crystal & symmetry & theory & remark & result & experiment \\
\hline
rhombohedral NaHoS$_2$(10-14)/orthorhombic La$_2$TiO$_5$(010) interface & - & r2SCAN+rVV10 with HSE06 band edges & 4f levels left out & valence offset (film less substrate) 1.90 eV; conduction offset (film less substrate) -0.0849 eV & - \\
hexagonal Cd(0001)/rhombohedral Bi$_2$Te$_3$(0001) interface & - & r2SCAN+rVV10 & - & shortest distance across 3.13 Å; interface dipole -0.298 eV & - \\
antiperovskite Sr$_3$BiN(110)/half-Heusler ZrCoBi(110) interface & - & r2SCAN+rVV10 with HSE06 band edges & - & valence offset (film less substrate) 0.0245 eV; conduction offset (film less substrate) -0.546 eV & - \\
P6222 NbGe2(0001) on P6322 BaAl2O4(0001) & - & r2SCAN+rVV10 & this method failed a lab check: work of separation & work of separation 1.80 J/m² & - \\
tetragonal MgH$_2$(100)/hexagonal MoTe$_2$(0001) interface & - & r2SCAN+rVV10 & - & work of separation 0.230 J/m²; shortest distance across 3.06 Å; interface dipole 0.171 eV & - \\
vertical WTe$_2$/PtSSe heterostructure of monolayers & - & r2SCAN+rVV10 with HSE06 band edges & this method failed a lab check: barrier for holes & hole barrier from the lower sheet into the upper -1.21 eV & - \\
P63/mmc NiAs(10-10) on Ia-3 Y2O3(110) & - & r2SCAN+rVV10 & this method failed a lab check: work of separation & work of separation 0.806 J/m² & - \\
GaAs$_{0.625}$P$_{0.1875}$Sb$_{0.1875}$/Ge on Ge(110) & - & HSE06 + spin-orbit coupling & - & hole barrier from the first layer into the second -0.386 eV; computed first layer's gap 1.22 eV; computed second layer's gap 0.716 eV & - \\
fcc Al(100)/cubic Cu$_3$Au(100) interface & - & r2SCAN+rVV10 & - & work of separation 3.45 J/m²; shortest distance across 2.39 Å; contact potential -0.231 eV & - \\
Pnma PdGe(111) on P-3m1 Ta2C(0001) & - & r2SCAN+rVV10 & - & work of separation 4.17 J/m²; shortest distance across 2.58 Å; contact potential -0.314 eV & - \\
cubic C(100)/tetragonal ZrO$_2$(001) interface & - & r2SCAN+rVV10 with HSE06 band edges & - & valence offset (film less substrate) 3.77 eV; conduction offset (film less substrate) 3.38 eV & - \\
K/Si(110) interface & - & DFT (r2SCAN) & - & interface energy 0.731 J/m² & - \\
dilute alloy of Ca in Cu & - & DFT (r2SCAN) & - & slope of the stacking-fault energy -4.32 mJ/m² per at.%; stacking-fault energy of the pure metal 51.1 mJ/m²; volume added per dissolved atom 14.2 Å³ & - \\
tetragonal FePt(100)/monoclinic SrAl$_4$O$_7$(001) interface, lattice match 3 & - & r2SCAN+rVV10 & - & shortest distance across 1.94 Å; interface dipole -0.897 eV & - \\
fcc Al(111)/rhombohedral MoS$_2$(0001) interface & - & r2SCAN+rVV10 with HSE06 band edges & this method failed a lab check: a barrier's change between two metals on one substrate & electron barrier 0.439 eV; hole barrier 0.972 eV & Al on MoS2: Schottky barrier for electrons 7 meV (approximate, three layers thick, transistor contact) \\
fcc Au(111)/trigonal BaMg$_2$P$_2$(0001) interface & - & r2SCAN+rVV10 with HSE06 band edges & this method failed a lab check: a barrier's change between two metals on one substrate & electron barrier 0.758 eV; hole barrier 0.998 eV & - \\
Ge/Zn$_{0.875}$Mg$_{0.125}$S$_{0.375}$Se$_{0.625}$ on Ge(110) & - & HSE06 + spin-orbit coupling & this method failed a lab check: barrier for electrons & electron barrier from the first layer into the second 0.0614 eV & - \\
SiGe (Ge content 53.125%)/SiGe (Ge content 75%) on Si$_{0.25}$Ge$_{0.75}$(001) & - & HSE06 + spin-orbit coupling & - & electron barrier from the first layer into the second 0.228 eV; hole barrier from the first layer into the second -0.140 eV; computed first layer's gap 0.836 eV; computed second layer's gap 0.925 eV & - \\
hexagonal Ti(10-10)/tetragonal Ni$_3$P(110) interface & - & r2SCAN+rVV10 & - & work of separation 4.22 J/m²; shortest distance across 2.37 Å; contact potential -0.921 eV & - \\
P-43m Cu3NbSe4(110) on F-43m VFeSb(110) & - & r2SCAN+rVV10 & - & work of separation 1.57 J/m²; shortest distance across 2.28 Å; interface dipole 1.37 eV & - \\
cubic RbHgF$_3$(110)/tetragonal SnO$_2$(100) interface & - & r2SCAN+rVV10 with HSE06 band edges & - & valence offset (film less substrate) 1.37 eV; conduction offset (film less substrate) 0.744 eV & - \\
tetragonal CdZnTe$_2$(100) [zincblende (110)]/rhombohedral Sb$_2$Te$_3$(0001) interface & - & r2SCAN+rVV10 with HSE06 band edges & - & valence offset (film less substrate) -0.318 eV; conduction offset (film less substrate) 0.999 eV & - \\
Cu$_2$Al$_3$ (01-12) surface & P-3m1 & DFT (r2SCAN) & - & surface energy 1.09 J/m² & - \\
orthorhombic FeP$_2$(101)/tetragonal BaTiO$_3$(100) interface & - & r2SCAN+rVV10 & - & work of separation 1.87 J/m²; shortest distance across 1.68 Å; interface dipole 0.314 eV & - \\